r2SCAN+rVV10 gives (cyclopentadienyl)tris(dimethylamido)zirconium adsorbed on a full inhibitor layer of aniline (bound by aniline → C6H6N* + ½ H2; 2.0 per nm²) on bare W(110) (1.48 nm² cell) (remark: its electronic state is in doubt) a shortest hydrogen–tungsten distance, from the molecule to the surface of 2.95 Å, a precursor Zr height above the top non-hydrogen atom of the undisturbed layer of 3.3 Å and a net QTAIM (Bader) charge of the adsorbed species of -0.05 e.